We ran one-shot HSE06 on r²SCAN+rVV10 orbitals and geometries on a freestanding (100)-oriented antipolar Pbca Hf0.5Zr0.5O2 thin film with a thickness of 6 cation layers (1 H2O adsorbed on each side of the slab per 27 Å² cell, Hf and Zr on alternating planes, indexed to a 10.0 × 5.2 × 5.1 Å bulk cell) (remark: not checked against measurements; sensitive to the arrangement of H) and found that its IP − IP_bare (each from the bulk valence band edge and averaged over both faces) is -0.87 eV.

When the gas-phase dissociation CoCl2(py)⁺ → CoCl2 + pyridine⁺ (py: pyridine) is calculated with ωB97M-V//ωB97X-D3(BJ) (remark: not checked against measurements), the dissociation energy at 0 K is 1.51 eV.

We ran r2SCAN on 1L-SnTe in the SnS-type phase (under -4% biaxial strain, relaxed from a polar initial structure) (remark: not checked against measurements) and found that its armchair lattice constant is 4.502 Å, its zigzag-direction cell parameter is 4.325 Å, its geometric thickness (between the outermost planes of atomic centers) is 3.16 Å, its polar metal displacement (armchair direction) is 0.077 Å, its in-plane component of the 2D polarization is 106 pC/m and its effective charge per metal atom averaged over the polar displacement is 8.4 e.

We ran HSE06 on C on O's site next to a vacancy of O in alpha-Al2O3 in R-3c (in its lowest form at each charge) (remark: not checked against measurements) and found that its defect relaxation volume for q = 0 is 8.2 Å3, its dE_f/dε for biaxial strain in the (001) plane, tension positive, q = 0 is -129 meV/%, its strain derivative of the defect formation energy for uniaxial stress along [100] (tensile strain positive), charge state 0, minimum over defect orientations is -138 meV/% and its rate of change of the formation energy with uniaxial-stress tensile strain along [100], q = 0, highest value over orientations is 27 meV/%.

When Sc substituting for Al at the asymmetric 35.4° grain boundary (1 -4 1)/(-11 -4 5) (Σ27) in L12 Al3Sc (lowest arrangement found, 3.76 antisite atoms per nm²) is calculated with RPBE (remark: not checked against measurements), the segregation energy averaged over the antisite atoms (from a substitutional site in bulk Al3Sc, negative = favourable) is -1.10 eV.

When Si-O bond breaking by H2O, with assistance from NH3, in the water-solvated Si(OH)F2-OSiH3 cluster model of SiO2 (with 3 extra explicit water molecules and 1 M etchant, via an associative route) is calculated with ωB97M-V/SMD//B3LYP-D4 (remark: this method missed its lab check), the G_rel of the reactant complex (RC) at 25 °C, with the infinitely separated reactants set to zero is -3.9 kJ/mol, the ΔG at 25 °C from the separated reactants to the first transition state (Si–O bond formation with hydrogen transfer) is 33.1 kJ/mol, the Gibbs free energy change for forming the intermediate adduct from the separated reactants at 25 °C is -21.9 kJ/mol, the Gibbs energy at 25 °C of the second transition state, where the silicon–oxygen bond breaks, referenced to infinitely separated reactants is 42.0 kJ/mol and the Gibbs energy ΔG of the post-reactive complex relative to the reactants at infinite separation (25 °C) is 7.4 kJ/mol.

We ran scalar-relativistic Hartree-Fock on an isolated neutral Mg–Ta atom pair (state: lowest found, energy reference: free atoms) (remark: not checked against measurements) and found that its E_int at R = 0.6 Å is 693.5 eV, its E_int at R = 0.7 Å is 402.7 eV and its E_int at R = 0.8 Å is 250.9 eV.

We ran r2SCAN on charge-compensated Pb-doped tetragonal HfO2 (P42/nmc) with Pb on 3.12% of cation sites and vacancies on 1.56% of O sites (fully relaxed, single Hf31PbO63 SQS) (remark: the same calculation in r2SCAN+rVV10 missed its lab check; the tetragonal cell is distorted, and is tetragonal only on average) and found that its E − E_Pca2_1 is 60.2 meV per formula unit.

We ran HSE06 + Boltzmann transport with a constant mean free path on Ca7Tl3N2 in Cmmm (relaxed using the r2SCAN functional, c the shortest axis and b the longest) (remark: the same calculation in r2SCAN missed its lab check; a component's sign depends on the scattering that is assumed; may not be converged; so anisotropic that a polycrystal's value can lie far from the mean) and found that its normal Hall coefficient at 295 K (low field along a, negative for n-type conduction) is -0.355 ×10⁻¹⁰ m³/C, its normal Hall coefficient at 295 K (low field along b, negative for n-type conduction) is 0.415 ×10⁻¹⁰ m³/C, its 295 K low-field ordinary Hall coefficient (B along c, electrons negative, holes positive) is 15.2 ×10⁻¹⁰ m³/C and its ordinary RH at 295 K (low-field limit, directional average, negative if electron-like) is 5.09 ×10⁻¹⁰ m³/C.

We ran ωB97X-V on the transition state of the gas-phase reaction MoOCl4 + SiH3OH → Mo(OSiH3)(OH)Cl4 (singlet path; second reactant: a molecular model of a lone silanol, in its smallest model; surface modeled: silica) and found that its imaginary frequency ν‡ (absolute value) is 1189 cm⁻¹ and its Hirshfeld fragment charge (first reactant) is 0.04 e.

We ran HSE06-D3(BJ)//r²SCAN+rVV10 on the reaction O-H* + WF6 → O-WF5* + HF (first ligand exchange) on Ge(100)-(2×1), with one OH and one H on each dimer, and every OH on the same side of the row (1.28 nm² cell) (remark: not checked against measurements) and found that its adsorption energy before reaction, E(adsorbed) − E(separated) is -0.81 eV, its energy of reaction between isolated reactants and isolated products is -0.85 eV, its reaction energy excluding product desorption (separated reactants to adsorbed products) is -1.40 eV and its desorption energy of the volatile product is 0.55 eV.

When solid Ru(C9H12)(C10H8) (C9H12 has SMILES C1=CC2CC=CC(C1)C2, C10H8 has SMILES c1ccc2ccccc2c1) (2 formula units per primitive cell of the P-1 molecular crystal) is calculated with rev-vdW-DF2 (remark: this method missed its lab check on differences between like compounds; melting and decomposition are ignored; this method overstates metal-organics' vapor pressures, on average over tenfold; this functional's sublimation energies depend on the pseudopotentials), the decadic logarithm of the saturation pressure p_sat in Pa at 25 °C is -4.3, the decadic logarithm of the saturation pressure p_sat in Pa at 100 °C is -0.2, the decadic logarithm of the saturation pressure p_sat in Pa at 150 °C is 1.7, the decadic logarithm of the saturation pressure p_sat in Pa at 200 °C is 3.2 and the sublimation temperature at 1 Torr vapor pressure is 435 K.